DFT results

Q: What does one-shot HSE06 on r2SCAN+rVV10 orbitals and geometries give for a free-standing (211) film of 5 cation layers cut from antipolar orthorhombic (Pbca) ZrO2 (indexed on a 10.1 × 5.3 × 5.1 Å cell, with 4 × (O replaced by 2 F) on each face per 91 Å² cell) (remark: not checked against measurements; the k-mesh can miss a band edge)?
A: The E$_{ea}$ relative to the bulk conduction-band edge (mean of both sides) is 3.48 eV.

Q: What does one-shot HSE06 on r2SCAN+rVV10 orbitals and geometries give for a theta-Al$_2$O$_3$ (010) slab model (space group C2/m, 9 cation layers, no substrate) (indexed on a 11.8 × 2.9 × 5.6 Å cell, bare) (remark: not checked against measurements; the k-mesh can miss a band edge)?
A: The E$_{ea}$ relative to the bulk conduction-band edge (mean of both sides) is 2.78 eV.

Task: estimate the one-shot HSE06 on r2SCAN+rVV10 orbitals and geometries result for a free-standing (001) film of 6 cation layers cut from brookite (Pbca) TiO2 (indexed on a 9.2 × 5.4 × 5.1 Å cell, with 1 × (3 O replaced by 2 N) on each face per 50 Å² cell) (remark: not checked against measurements; one-shot gaps come out too wide in this compound; the k-mesh can miss a band edge).
Answer: E$_{ea}$ relative to the bulk conduction-band edge (mean of both sides) 3.85 eV

Task: estimate the r2SCAN+rVV10 result for an unsupported 8-cation-layer (101) slab cleaved from ferroelectric o-HfO$_2$ (Pca21) (polar axis c, at -1.5% biaxial strain, bare) (remark: not checked against measurements; it may have no barrier to the lower form; only metastable; the k-mesh can miss a band edge).
Answer: electron affinity from the bulk CBM at the positive polar surface 0.44 eV and electron affinity E$_{vac}$ − E$_C$ (bulk E$_C$, surface with negative bound polarization charge) 3.30 eV

Q: What does one-shot HSE06 on r2SCAN+rVV10 orbitals and geometries give for a freestanding (110)-oriented film of GeO$_2$ in the α-PbO$_2$ structure (Pbcn, 2 cation layers thick) (indexed on a 4.3 × 5.3 × 4.8 Å cell, bare) (remark: not checked against measurements; the k-mesh can miss a band edge)?
A: The E$_{ea}$ relative to the bulk conduction-band edge (mean of both sides) is 5.20 eV.

Q: What does one-shot HSE06 on r2SCAN+rVV10 orbitals and geometries give for an unsupported (11-20) slab of corundum-type α-Ga$_2$O$_3$ (space group R-3c) containing 10 cation layers (indexed on a 5.0 × 5.0 × 13.4 Å cell, bare) (remark: not checked against measurements; the k-mesh can miss a band edge)?
A: The E$_{ea}$ relative to the bulk conduction-band edge (mean of both sides) is 4.53 eV.

Q: What does one-shot HSE06 on r2SCAN+rVV10 orbitals and geometries give for an unsupported 6-cation-layer (100) slab cleaved from ferroelectric o-Hf$_{0.5}$Zr$_{0.5}$O$_2$ (Pca21) (polar axis c, Hf and Zr in alternate planes, with 2 NH3 taken up on each face per 26 Å² cell) (remark: not checked against measurements; the lowest empty level may be a vacuum state; sensitive to the arrangement of H; the k-mesh can miss a band edge)?
A: The electron affinity (EA) on the face with negative polarisation charge is 0.90 eV and the calculated band gap E$_g$ (counting any surface states) is 4.35 eV.

Task: estimate the one-shot HSE06 on r2SCAN+rVV10 orbitals and geometries result for a free-standing (001) film of 3 cation layers cut from α-PbO2-type (Pbcn) SnO2 (indexed on a 4.7 × 5.7 × 5.2 Å cell, bare) (remark: not checked against measurements; the k-mesh can miss a band edge).
Answer: E$_{ea}$ relative to the bulk conduction-band edge (mean of both sides) 6.10 eV

Task: estimate the r2SCAN+rVV10 result for an isolated slab of 5 cation layers cleaved from bulk Fm-3m fluorite CeO$_2$ parallel to (111) (with 5 HF taken up on each face per 51 Å² cell) (remark: not checked against measurements; some molecules are loosely bound and turn easily; sensitive to the arrangement of H; the k-mesh can miss a band edge).
Answer: E$_{ea}$ relative to the bulk conduction-band edge (mean of both sides) 5.86 eV